DFT results

formula  space group  system  theory  remark  result  experiment
NbCrN  P4/nmm  -  GGA-PBE  -  unit-cell parameter a 3.024 angstrom; unit-cell parameter c 7.368 angstrom; theoretical density 7.831 g cm⁻³; ⟨d_NN⟩ 2.069 angstrom; smallest first-neighbour distance of nitrogen 2.026 angstrom; longest center-to-vertex distance in the N coordination polyhedron 2.320 angstrom  a = 3.037, c = 7.391 Å (Z-phase)
Mg2Al2O5  P-1  -  PBE0@PBE  -  theoretical minimum vertical band gap 5.822 eV  -
Hf2Sn3O10  Cmmm  -  GGA-PBE  -  minimum optical phonon frequency ω_min at the Γ point (imaginary modes negative) 59.51 cm^-1  -
NaLiSe2  P3m1  -  SevenNet-l3i5 (machine-learned potential)  -  minimum optical phonon frequency ω_min at the Γ point (imaginary modes negative) -30.59 cm^-1  -
VN  P-6m2  with the lattice vectors of WN  revPBE  -  theoretical band-gap energy 0.00 eV  unstrained VN (NaCl type, Fm-3m): band gap = 0 eV (a metal, no gap)
Ge2HfTiO6  P4/mmm  -  GGA-PBE  doubtful  hole eff. mass (directional harmonic avg.) 1.636 mₑ  -
wurtzite LiBr  P6_3mc  uniaxially strained by -4.5% along [1-100]  GGA-PBEsol  -  theoretical minimum vertical band gap 4.801 eV  unstrained LiBr (rock salt, Fm-3m): band gap = 7.6 eV (mostly low-temperature values)
VNbS4  P2_1/c  -  r²SCAN  -  formation energy -1.05 eV atom⁻¹  -